DFT results

Task: estimate the GGA-PBEsol result for Rb2CdSeSO6 [R-3m] (R-3m order with 100% unlike pairs).
Answer: density 4.505 g/cm³, ⟨dNN⟩ 1.940 Å, cell parameter a 5.657 Å and cell parameter along the c axis 39.13 Å

Q: What does GGA-PBEsol give for a freestanding sheet of MgCuCl₄ (magnesium copper chloride)?
A: The highest spin magnetic moment among all atomic sites is 0.506 μ_B.

Q: What does GGA-PBEsol give for Mn₂NF [R3̄m] (remark: not the ground state; doubtful)?
A: The heat of formation is -0.77 eV/atom.

Task: estimate the PET-OMat-S (machine-learned potential) result for intermetallic Au₃CuSn₄ [P3̄m1].
Answer: min. optical phonon freq. at Γ (imag. as negative) 36.60 cm^-1

Task: estimate the GGA-PBEsol result for LaCu₂AlO₄ (lanthanum copper aluminum oxide) [C2/m].
Answer: cell parameter a 11.33 Å, lattice parameter b 3.286 Å, cell parameter along the c axis 5.935 Å, density 5.422 g/cm³, ⟨dNN⟩ 1.892 Å and cell angle beta (conventional cell) 98.15 degrees

Q: What does GGA-PBE give for a freestanding sheet of GaSbBr₆ (under an in-plane biaxial strain of +1.5%)?
A: The E_vac − E_VBM is 6.76 eV.

Task: estimate the PET-MAD-S 1.6 (machine-learned potential) result for ZrCuSi2 [P4/nmm] (-1% biaxial strain in the (001) plane).
Answer: ΔE vs. the undeformed cell 2.195 meV per atom and mean in-plane stress σ∥ (positive = tensile) -2.334 GPa

Q: What does SevenNet-l3i5 (machine-learned potential) give for Au8S [F-43m] (at 2 GPa)?
A: The average volume per atom is 20.0 A^3/atom.